Computed values

Formula, Symmetry, Case, Theory, Remark, Result
cubic W (tungsten), No. 229, "random distribution of Cu on the W sublattice, 3.0 defects per 100 lattice sites", GGA-PBEsol, -, shortest distance from Cu to the nearest Cu 2.59 Å; shortest distance from Cu to the nearest W 2.67 Å; shortest distance from W to the nearest W 2.67 Å
α-cristobalite SiO2(101) with 4.9 Q³ silanols/nm², -, "C atom (bonded to H and 2 C; one of 3 alike) of intact adsorbed Sc(MeCp)3, surface coverage 0.61 nm⁻²", r²SCAN+rVV10, "partly dissociated, with a bond stretched by over 18%", bond length C-H 1.08 Å; shortest bond length C-C 1.40 Å; longest bond length C-C 1.43 Å; height above the adsorbate-free surface's top heavy atom 2.3 Å
clean Ru(0001) surface after addition of 15.9 Cl/nm², -, "recoil ejection of Cl from the surface, one trajectory with 3.496 eV imparted along the outward normal to the topmost atom, Cl, held to the surface by 1 Cl-Ru bond, 0.76 nm² surface cell at 0 K", r²SCAN molecular dynamics, -, kinetic energy of the Cl along the normal (at 13.69 fs) 2.84 eV; kinetic energy of the Cl along the normal (at 25.8 fs) 2.00 eV; kinetic energy of the Cl along the normal (at 43.33 fs) 1.17 eV; kinetic energy of the Cl along the normal (at 68.72 fs) 0.63 eV; kinetic energy of the Cl along the normal (at 98.86 fs) 0.39 eV; kinetic energy of the Cl along the normal (at 134.59 fs) 0.29 eV
amorphous Ga-Zn-O with Ga:Zn = 1:5, -, "O atom (bonded to 4 Zn; 3.08 Å from the defect) at an O vacancy (charge 0; the missing O was bonded to 4 Zn; nearest metals Zn at 1.5 Å, Zn at 1.7 Å, Zn at 2.4 Å, Zn at 2.9 Å and Zn at 3.0 Å)", HSE06 on r²SCAN geometries, such values missed their lab check; a learned potential made the glass; includes a lasting rearrangement of the glass, quadrupole coupling C_Q of ¹⁷O -2.18 MHz
w-GaN:Lu with Lu at 33.3% of cation sites, -, "ε = -3% (biaxial), (0001) film, Ga32Lu16N48 SQS supercell, collective wurtzite-to-wurtzite inversion via the layered-hexagonal geometry", DFT-LDA, not checked against measurements, "switching barrier 484.0 meV per formula unit; energy of the reversed state relative to the start, with the dopants left in place 2.6 meV per formula unit; spontaneous polarization (half the charge switched along c) 129.0 μC/cm²"
Nb_6/m-HfO2(-111) (clean surface), -, "putative global minimum, unreacted with the surface", GGA-PBEsol, the same calculation in r2SCAN+rVV10 missed its lab check; rests on an intact structure that is metastable against reacting with the surface, binding energy per atom against isolated adatoms (positive if bound) 2.71 eV; energy to detach one atom as an isolated adatom 3.31 eV
"hydroxylated hexagonal La2O3(0001), with 10.0 OH per nm²", -, "surface O atom (bonded to 3 La, and to Si of the adsorbate; 0.1 Å below the adsorbate-free surface's top heavy atom) beside reacted SiH2I2 (split into H2ISi (on O) and I (on La)), coverage 0.83 per nm²", HSE06 ΔSCF on r²SCAN+rVV10 geometries, "its lab check passed, but had no case like this; one of several forms of this termination; the surface is metastable, as it has a lower form; other products may be lower; a little less sure, as it converged slowly", "core-level O 1s binding energy (from the vacuum level of the adsorbate-free surface, calibrated to one measured line) 533.85 eV"
1st TS for Si-Ge cleavage with OH⁻(aq) as the etching species and the SiH2(GeH3)-GeH3 cluster standing in for SiGe, -, "2 further explicit waters, etchant at 1 mol/L, associative path; at this point: Si-O forms", B3LYP-D4/C-PCM, -, Si-Ge distance (bond to the leaving group) 2.381 Å; magnitude of the imaginary frequency 106 cm-1; Si-O distance (forming bond) 2.409 Å; angle between the forming bond and the bond to the leaving group 81 degrees
gaseous TeH(NEt2), -, name: (diethylamido)hydridotellurium, r²SCAN-D4//ωB97X-D3(BJ), not checked against measurements, vertical ionization energy 7.95 eV; adiabatic electron affinity (the anion is in loosely held pieces) 1.01 eV; anion vertical detachment energy (the anion is in loosely held pieces) 2.38 eV
"Al,Ti-codoped polar orthorhombic (Pca2_1) Hf0.5Zr0.5O2 with Al on 6.25% and Ti on 3.12% of the cation sites and compensating vacancies on 1.56% of the O sites", -, "0 GPa, Zr15Hf14Al2TiO63 quasirandom supercell, single configuration", r²SCAN+rVV10, -, effective coordination number of Al 5.0; mean bond length of Al 1.905 Å; effective coordination number of Hf 6.6; mean bond length of Hf 2.124 Å; effective coordination number of Zr 6.5; mean bond length of Zr 2.133 Å
clean cubic TaN(100) in a distorted geometry, -, "O atom (in ClMoO2; bonded to Mo, and to Ta of the surface; one of 2 alike) of the adsorbed product of the step MoO2Cl2 → MoO2Cl* + Cl*, surface coverage 0.65 nm⁻²", r²SCAN ΔSCF on r²SCAN+rVV10 geometries, "its lab check passed, but had no case like this; the thin slab distorts; the surface is metastable, as it has a lower form; the program warned about the relaxation's electronic state; the slab is probably too thin, so it may be 0.4 eV off; the product may have lower forms", "core-level O 1s binding energy (from the Fermi level, calibrated to one measured line) 530.03 eV"
alpha-alumina, No. 167, "carbon dopant on an oxygen site complexed with an interstitial hydrogen atom (C(O)–H(i)), spin-polarized, total moment 0 μB at charge state +3 and 1 μB at charge state +2, not the lowest-energy structure but a metastable one at charge state +2", HSE06 hybrid DFT, it has rearranged away from the named sites; one charge is never the lowest (negative U), mass-weighted displacement ΔQ between the charge states (+3/+2) 3.50 amu^½ Å; largest displacement of an atom between the charge states (+3/+2) 0.66 Å
interstitial B atom in the vicinity of the a-HfO2/a-InGaZn4O7 interface, -, "1.3 Å into the amorphous InGaZn4O7 from interface 2, bonded to 4 O at charge +3, Fermi level at the VBM of amorphous InGaZn4O7, against α-rhombohedral B", r2SCAN meta-GGA, one site in one model; includes a wider rearrangement of the stack; not converged with the cell's size; not checked against measurements, formation energy (charge +3) -8.48 eV
reaction Si3H8* + F* → SiH3SiH2SiH2* + HF* on Si-terminated ZrSi2(021) (axes c < a < b), -, -, harmonic transition-state theory on r²SCAN+rVV10//rev-vdW-DF2, "the same calculation in rev-vdW-DF2 missed its lab check on barriers; the path may rise further; a lower path, on which other bonds change too, may exist; only an estimate, as no saddle converged", "log10 of the backward rate constant in s⁻¹ (300 °C, per site at unit coverages) 5.7"
orthorhombic ZrSi (zirconium monosilicide), No. 63, interstitial nitrogen atom complexed with a zirconium-site vacancy (N(i)–V(Zr)), RPBE, not checked against measurements, "formation energy relative to that of N's most stable site (extreme Zr-rich limit, where a native defect costs no energy) 5.90 eV; formation energy relative to that of N's most stable site (extreme Si-rich limit, where a native defect costs no energy) 0.28 eV; formation energy relative to that of N's most stable site (chemical potentials midway between their two extremes) 2.39 eV"
GaAlAs2 (space group P-4m2) in which Si replaces 6.25% of the Ga atoms (6.8×10²⁰ cm⁻³), -, "chemically ordered alloy, periodic neutral impurities, r2SCAN lattice of the undoped host, spin-orbit coupling neglected", HSE06 on r²SCAN geometries, not checked against measurements, number of free electrons per dopant 1; computed band gap of the undoped host 1.825 eV
individual Fe atom on a free-standing 1H-WS2 monolayer in which O occupies one S site of the upper S plane, -, -, rev-vdW-DF2 on r²SCAN+rVV10 geometries, not checked against measurements; the path crosses beside the opening; assumes that the spin changes freely, barrier to pass through the sheet from where it lands (from above) 1.94 eV; barrier to pass through the sheet from where it lands (from below) 2.42 eV
adsorbate-free GaN(11-20), -, "reaction PH3(g) → PH2* + H* (dissociative adsorption; PH2 goes to the Ga atom and H to the N atom) at two bonded surface atoms (bare Ga and bare N), lateral cell size 1.14 nm²", rev-vdW-DF2//r²SCAN+rVV10, r2SCAN+rVV10 missed its lab check on barriers, activation barrier (from the adsorbed state) 1.12 eV; transition-state energy (relative to the separated reactants) 0.21 eV; reverse barrier 1.70 eV
HfZrO4, Pc, "Ta on Hf's site next to a vacancy of Zr, an ordered alloy, in its lowest form at each charge", r2SCAN meta-GGA, the supercell may bias an open shell's anisotropy; not checked against measurements, "lowest principal value of the elastic dipole (positive if it expands the crystal) (charge -4, Fermi level at the valence band top) 1.0 eV; middle principal value of the elastic dipole (positive if it expands the crystal) (charge -4, Fermi level at the valence band top) 15.9 eV; highest principal value of the elastic dipole (positive if it expands the crystal) (charge -4, Fermi level at the valence band top) 18.3 eV"
wurtzite aluminum nitride, No. 186, "mercury dopant on an aluminum site (Hg(Al)), charge +1, spin 1, about Cs symmetry, nucleus: Al with 4 N at 1.87 to 1.90 Å, 3.84 Å from the atom with the most spin, mean of 2 alike", PBEsol on HSE06 geometries, -, quadrupole coupling eQVzz/h of ²⁷Al -2.92 MHz; net spin on the atom (in its Voronoi cell) 0.006 electrons
reaction Rh(EtCp)(cod)* → Rh(cod)* + (EtCp)* on Rh(211) precovered with 11.2 H per nm², -, "1.78 nm² cell, cod: 1,5-cyclooctadiene", RPBE//rev-vdW-DF2, "an adsorbate's ring lies on the surface, and has nearly left its metal; the reactant is unbound in this method, so this means little", activation barrier from the adsorbed reactant 0.06 eV
hydroxylated monoclinic ZrO2(-111) with 4.5 bridging OH per nm², -, "ordered monolayer of the silanetriol C6H8O3Si (O-H* + R-Si(OH)3 → O-Si(OH)2R* + H2O, R = phenyl), 2-molecule cell, 4.51 molecules/nm²", BEEF-vdW on rev-vdW-DF2 geometries, this kind of calculation missed its lab check; such changes were mostly too negative; the silanes aren't cross-linked; includes a rearrangement of the surface, "change in work function on coating (the step in the vacuum level, with no band bending) -0.32 eV"
β-Si3N4(0001) with 6.0 NH2 and 6.0 NH per nm², -, "reaction N-SiH2(NHtBu)* + N → N-SiH(NHtBu)* + NH (hydrogen abstraction by a radical; following N-H* + SiH2(NHtBu)2 → N-SiH2(NHtBu)* + tBuNH2; the grafted Si is bonded to one NH of the surface), 1.50 nm² cell", r²SCAN+rVV10, no other adsorption site was searched, zero-point correction to the adsorption energy before reaction 0.01 eV
surface reaction (CH3)2NNH2_ads → CH3N(CH2)NH2_ads + H_ads on Mo(110) with 8.0 × 10¹⁴ cm⁻² of preadsorbed Cl, -, lateral cell area: 1.12 nm², harmonic transition-state theory on RPBE//rev-vdW-DF2, "the barrier may be too high, as the path starts above the reactants' lowest state; may be too fast, as any rise to the separated fragments isn't counted", "log10 of the reaction probability per collision from the gas (300 °C, if the layer doesn't block it) -26.7"
bare silicon (100) with p(2×2) dimer buckling, -, "one impact of a neutral 50 eV Xe atom, at normal incidence, aiming point 0.1 Å from the highest Si atom, line of incidence 0.10 Å from surface Si and 1.82 Å from Si at a depth of 1.4 Å, substrate at 0 K, depths relative to the highest substrate atom, positive into the substrate", r²SCAN molecular dynamics, "the slab is thin for this impact; one trajectory, not a mean", depth of the projectile (at 42.3 fs) -0.89 Å; depth of the projectile (at 54 fs) -0.26 Å; depth of the projectile (at 111.3 fs) 2.27 Å; depth of the projectile (at 228.4 fs) 4.75 Å; depth of the projectile (at 354.4 fs) 5.32 Å; depth of the projectile (at 522.4 fs) 4.96 Å
Al(C2H5)3 adsorbed on the I-precovered Al-terminated θ-CuAl2(001) surface (6.2 I atoms/nm²), -, lateral cell area: 1.46 nm², rev-vdW-DF2, this method missed its lab check on clean surfaces, adsorption energy (negative if bound) -0.64 eV
"zinc-blende ZnS(110), with one H2S for each top Zn, a third of them split into SH and H", -, "recoil ejection of Zn(SH) from the surface, kick along the outward normal to the group Zn(SH) as a whole, which has 3 Zn-S bonds to the surface and whose Zn lies 2.71 Å below the highest atom, 1.22 nm² cell at 0 K", RPBE on r²SCAN geometries, not checked against measurements, frozen-atom removal energy (to take neutral Zn(SH) far away with every atom frozen) 3.88 eV
nickel at the Σ17 (410)[001] symmetric tilt boundary in face-centered cubic copper, -, "solute swapped for a Cu atom 1.9 Å from the plane of the boundary, one per 0.79 nm² of boundary area", r2SCAN meta-GGA, this method missed its lab check, segregation energy from a substitutional site in bulk Cu (negative if bound) 0.04 eV
surface reaction SiH3N(CH3)2* → N(CH3)2* + SiH3* over Si-terminated C54-phase TiSi2(111) pre-covered by 8.8 Br atoms per square nanometre, -, lateral cell area: 1.36 nm², harmonic transition-state theory on rev-vdW-DF2, "this method missed its lab check on clean surfaces' barriers; the layer has a lower arrangement that the search missed; the surface itself rearranges; the layer rearranges into a higher form than its reference, and a lower one may exist; the search may have missed a lower arrangement of the layer; may include a further rebuilding of the surface; the layer is metastable; only an estimate, as no saddle converged; may be too fast, as any rise to the separated fragments isn't counted", "log10 of the reaction probability per collision from the gas (300 °C, if the layer doesn't block it) -20.5"
diamond (carbon), -, "aluminum-vacancy complex (Al(C)–V(C)), charge -2, spin 1/2, about C2h symmetry, nucleus: C with 3 C at 1.51 to 1.53 Å and 1 Al at 2.00 Å, 2.72 Å from the atom with the most spin, mean of 2 alike", r²SCAN on HSE06 geometries, -, net spin on the atom (in its Voronoi cell) 0.000 electrons
"lithium- and tantalum-codoped wurtzite AlN, with 4.17% and 4.17% of cation sites occupied, respectively", -, "stress-free, one Al44Li2Ta2N48 SQS, homogeneous ferroelectric reversal along the path through the layered-hexagonal nonpolar reference", GGA-PBEsol, not checked against measurements, "switching barrier 130.0 meV per formula unit; energy of the reversed state relative to the start, with the dopants left in place 4.4 meV per formula unit; spontaneous polarization (half the charge switched along c) 129.5 μC/cm²"
Cl-exchanged Ge(111):H (one H per top Ge atom) with 4.8 H per nm² converted to Cl, -, A = 1.25 nm² per surface cell, r²SCAN+rVV10, this method missed its lab check on level shifts, shift of the vacuum level from the unmodified surface (against the potential deep in the slab) 1.37 eV